{"formula": "BeZn5S4Te2", "sg": "R3", "xc": "HSE", "onset of strong absorption (10 per μm) [eV]": 4.077, "reflectance at 589 nm [%]": 18.82, "refractive index at 589 nm": 2.532, "extinction coefficient at 589 nm": 0.002, "refractive index at 193 nm": 2.760, "extinction coefficient at 193 nm": 1.900}
{"formula": "BiSeCl", "sg": "P21/m", "xc": "HSEsol", "onset of strong absorption (10 per μm) [eV]": 2.957, "reflectance at 589 nm [%]": 28.60, "refractive index at 589 nm": 3.299, "extinction coefficient at 589 nm": 0.003, "refractive index at 193 nm": 0.604, "extinction coefficient at 193 nm": 2.151}
{"formula": "Ti4O4TeS3", "sg": "I4mm", "case": "in the Zr4O4TeS3 lattice", "xc": "HSE06+D3(BJ)", "onset of strong absorption (10 per μm) [eV]": 1.463, "reflectance at 589 nm [%]": 41.32, "refractive index at 589 nm": 4.055, "extinction coefficient at 589 nm": 1.446, "refractive index at 193 nm": 1.282, "extinction coefficient at 193 nm": 1.463}
{"formula": "MgPb3S3Se", "sg": "R3m", "case": "under biaxial strain of +4.5% in the (0001) plane, other dimensions fixed", "xc": "revPBE0", "onset of strong absorption (10 per μm) [eV]": 3.003, "reflectance at 589 nm [%]": 30.38, "refractive index at 589 nm": 3.455, "extinction coefficient at 589 nm": 0.044, "refractive index at 193 nm": 1.055, "extinction coefficient at 193 nm": 1.988}
{"formula": "Hg4Se3S", "sg": "Cc", "xc": "r²SCAN+D4", "onset of strong absorption (10 per μm) [eV]": 2.363, "refractive index at 589 nm": 3.553, "extinction coefficient at 589 nm": 0.298, "refractive index at 193 nm": 1.224, "extinction coefficient at 193 nm": 1.904}
{"formula": "Ca3Mg2Li2P4", "sg": "P-3m1", "xc": "evGW0@r²SCAN", "onset of strong absorption (10 per μm) [eV]": 3.814, "reflectance at 589 nm [%]": 20.53, "refractive index at 589 nm": 2.657, "extinction coefficient at 589 nm": 0.000, "refractive index at 193 nm": 2.264, "extinction coefficient at 193 nm": 2.038}
{"formula": "BeAg2GeTe3S", "sg": "P1", "xc": "rMGGAC", "onset of strong absorption (10 per μm) [eV]": 1.982, "reflectance at 589 nm [%]": 34.80, "refractive index at 589 nm": 3.626, "extinction coefficient at 589 nm": 0.920, "refractive index at 193 nm": 1.942, "extinction coefficient at 193 nm": 1.948}
{"formula": "Y2TaNbO8", "sg": "P2", "case": "in the In2TaNbO8 lattice", "xc": "GGA-PBEsol", "onset of strong absorption (10 per μm) [eV]": 4.238, "reflectance at 589 nm [%]": 16.39, "refractive index at 589 nm": 2.360, "extinction coefficient at 589 nm": 0.000, "refractive index at 193 nm": 2.354, "extinction coefficient at 193 nm": 1.125}